Simulation summary

When the neutral palladium vacancy in Ag3PdSc4 (P4/mmm, No. 123) (Pd-rich) is calculated with r²SCAN, the unrelaxed defect formation energy is 2.42 eV and the change in net magnetic moment is 0.0 μ_B. When the neutral silver vacancy in SnAgY (P6_3mc, No. 186) (Ag-rich) is calculated with r²SCAN, the unrelaxed defect formation energy is 1.04 eV and the change in net magnetic moment is 0.0 μ_B.